Calculated properties

Formula, Space group, System, Method, Result
Ba₄GeP, "P4/mmm, No. 123", sheared by +3.6% between the [110] and [001] axes, HISS, DOS within ~0.2 eV of E_F 0.545 states/eV per atom; ΔE vs. the undeformed cell 1.411 meV/atom; shear component of the stress tensor 0.313 GPa
GaAl₄Sb₂N₃, "C2, No. 5", -, PET-OMAD-S (machine-learned potential), lowest zone-center optical phonon frequency (negative if imaginary) -76.31 cm⁻¹
Pb₂Zn₃STe₄, "R3m, No. 160", -, HISS, theoretical electronic band gap 0.97 eV
SnGeO₄, "Cmmm, No. 65", (001) plane strained biaxially by +3%, r2SCAN, ΔE vs. the undeformed cell 19.58 meV/atom; average of the two in-plane principal stresses (tension taken as positive) 9.597 GPa